According to r2SCAN with a full core hole, an O atom (of a hydroxyl; neighbours Zn at 2.05 Å (which has 5 O), In at 2.16 Å (6 O), In at 2.63 Å (6 O); H at 0.975 Å; 0.97 Å from the defect) at interstitial H (charge +1; as a hydroxyl; nearest metals Zn at 2.4 Å, Ga at 2.5 Å, In at 2.6 Å, In at 2.9 Å and Ga at 3.0 Å) in In-Ga-Zn oxide (amorphous, 3:2:1 metal atomic ratio) (broadened by 1 eV, energy scale aligned to the experimental peak of ZnO) (remark: such values missed their lab check; a learned potential made the glass) has a leading-edge position of the O K-edge XAS at σ_abs = 0.25 Mb of 533.25 eV, an E_centroid (O K-edge XAS, 528–548 eV) of 539.24 eV, an O K-edge XANES peak energy (peak 1 of 2) of 535.6 eV and an energy of the 2nd of 2 peaks in the O K-edge XANES of 538.9 eV.